Q: What does DFT-r2SCAN give for Sn2La5C2 (space group #55)?
A: The largest spin moment within a sphere is 0.17 μB and the best other order less best altermagnet is -6.6 meV per magnetic atom.

Task: estimate the DFT-r2SCAN result for Ho3ONSe2 (space group C2/m).
Answer: distance to the next valence band 0.00 eV

Task: estimate the DFT-r2SCAN result for GaCo7 (space group #225).
Answer: absorption of a small sphere in water (400 to 700 nm) 16 μm²/μm³ and absorption of a small sphere in water (700 to 1350 nm) 3.7 μm²/μm³

Q: What does DFT-r2SCAN give for Y3CuAl3Sn2 (space group P-62m)?
A: The wavelength (dip in reflectance) is 420 nm and the reflectance (dip in reflectance) is 49 %.

Task: estimate the DFT-r2SCAN result for Y2ON (space group #15).
Answer: reflectance (450 nm) 8 %, reflectance (550 nm) 80 %, reflectance (633 nm) 88 % and reflectance (650 nm) 89 %

Task: estimate the DFT-r2SCAN result for Sn2GaAg (space group #123).
Answer: elastic constant (C11) 74.5 GPa, elastic constant (C12) 58.0 GPa, elastic constant (C13) 49.2 GPa, elastic constant (C33) 66.2 GPa, elastic constant (C44) 11.3 GPa and elastic constant (C66) 5.0 GPa

Task: estimate the DFT-r2SCAN result for AgCu2Pt9 (space group #123).
Answer: mean Bader basin volume (Pt) 16.1 Å³, mean Bader basin volume (Cu) 9.9 Å³ and mean Bader basin volume (Ag) 13.2 Å³

Task: estimate the r2SCAN+rVV10 result for PaMn2Tl3Te6 (space group #12).
Answer: mean Bader basin volume (Tl) 31.4 Å³, mean Bader basin volume (Mn) 14.4 Å³, mean Bader basin volume (Pa) 22.1 Å³ and mean Bader basin volume (Te) 38.7 Å³